Calculated properties

According to r²SCAN+rVV10, LiBeSbO4 [Pnma] has an average volume per atom of 9.4 Å³/atom.

According to r²SCAN+U, NaTlRhMo2O3(PO4)3 [Pmn21] has an average volume per atom of 13.2 Å³/atom.